Computed values

## HfNi2Si2 in I4/mmm, -2% uniaxial strain along [001]
MACE-MPA-0 (machine-learned potential) results
volume: 13.6 A^3/atom

## GaB2N3 in Imm2, +0.8% biaxial strain in the (001) plane
GW (G0W0@PBEsol) results
calculated minimum direct energy gap: 4.541 eV